[DFT-HSE06] antifluorite K2O: calculated band gap = 3.15 eV
[r²SCAN+rVV10] monoclinic PmP2O6Br in C2/m (remark: 4f levels left out): calculated band gap = 5.32 eV